Computed values

ZrB2 [P6/mmm], F_i defect, p(HF) = p(H2) = 1 bar, assuming no compound formation
functional: PBEsol on rescaled r²SCAN geometries
remark: not checked against measurements
log10 of the fluorine solubility (atoms per host atom) at 100 °C: -81.7
log10 of the fluorine solubility (atoms per host atom) at 400 °C: -47.6
log10 of the fluorine solubility (atoms per host atom) at 800 °C: -31.7